First-principles data

Re on Rh's site in RhAl (Pm-3m) was studied in RPBE on r2SCAN geometries (remark: not checked against measurements), where its solution energy (against bulk Re and bulk Rh) equals 1.74 eV.

One HCl molecule in non-crystalline SiO₂ of normal mass density from a bond-switching simulation (deepest energy well in a single cell, centered 3.19 Å from the closest atom of the undisturbed matrix, with a closest contact of 1.95 Å between H and O) was studied in PBE0-D3(BJ) on r2SCAN+rVV10 geometries (remark: not checked against measurements; the glass is a bond-switching model), where its solution energy (from the free gas, negative if bound) equals -0.43 eV.

an extra Mo atom in amorphous Zr2Al2O7 (charge +4, Fermi level at mid-gap, mean over cells' lowest sites) was studied in r2SCAN+rVV10 on r2SCAN geometries (remark: not checked against measurements; a learned potential made the glass), where its solution energy (against bulk Mo) equals 0.72 eV.

In on Ir's site in IrO2 (P42/mnm) (rich limits set by the pure elements or spontaneous vacancies, ignoring other compounds) was studied in optB86b-vdW on r2SCAN geometries (remark: not checked against measurements), where its solution energy (Ir-rich, In from bulk In) equals -1.30 eV and its solution energy (O-rich, In from bulk In) equals -4.14 eV.

Within RPBE on r2SCAN geometries, substitutional In on the Ti site (In_{Ti}) in Ti₂AlC (P6₃/mmc, hexagonal) (remark: not checked against measurements) is found to have a solution energy (against bulk In and bulk Ti) of 3.39 eV.

Within r²SCAN, Mg in an interstitial position (Mgᵢ) in Ta₂N (P3̄1m, trigonal) (remark: not checked against measurements) is found to have a solution energy (against bulk Mg) of 8.21 eV.

Within r²SCAN, substitutional Zn on the Nb site (Zn_{Nb}) in NbN (P6̄m2, hexagonal) (chemical-potential range limited by precipitation of the pure elements or by vacancies forming spontaneously, without other compounds as competing phases) (remark: not checked against measurements) is found to have a solution energy (Nb-rich, Zn from bulk Zn) of 4.18 eV and a solution energy (N-rich, Zn from bulk Zn) of 1.52 eV.

an extra Ir atom in amorphous SiO₂ with one OH group per six Si (q = -1, EF = Eg/2 above the VBM, average of the lowest-energy sites of all cells) was studied in r2SCAN+rVV10 on r2SCAN geometries (remark: not checked against measurements; the glass is a bond-switching model), where its solution energy (against bulk Ir) equals 4.84 eV and its solution energy (against a free Ir atom) equals -2.74 eV.

Within optB86b-vdW on r2SCAN geometries, substitutional Sb on the W site (Sb_{W}) in WN (Pm3̄m, cubic) (chemical-potential range limited by precipitation of the pure elements or by vacancies forming spontaneously, without other compounds as competing phases) (remark: not checked against measurements) is found to have a solution energy (W-rich, Sb from bulk Sb) of 4.97 eV and a solution energy (N-rich, Sb from bulk Sb) of 3.89 eV.

Within PBEsol on r2SCAN geometries, substitutional Ga on the N site (Ga_{N}) in Nb₂N (P3̄1m, trigonal) (most favorable crystallographically distinct site) (remark: not checked against measurements) is found to have a solution energy (against bulk Ga and N2) of 6.18 eV.

Within PBEsol on r2SCAN geometries, an interstitial Y in PSG, P/Si = 0.125 (total cell charge 0, mean over cells of the lowest-energy site) (remark: not checked against measurements; the glass is a bond-switching model) is found to have a solution energy (against bulk Y) of -1.81 eV and a solution energy (against a free Y atom) of -6.42 eV.

Within r²SCAN, C bound to the Nb vacancy in NbSi₂ (P6₂22, hexagonal) (C adjacent to 4 Si, counting the cost of creating the vacancy, diamond as C source, pure Nb as sink for the removed atom) (remark: not checked against measurements) is found to have a solution energy (without zero-point energy) of 5.69 eV.